Simulation summary

We ran GGA-PBE on a (001) film of Cu3Al2 (about 8 Å thick ({210} on the underlying cubic axes), with Zn for the outermost Al) and found that its WF is 4.2 eV.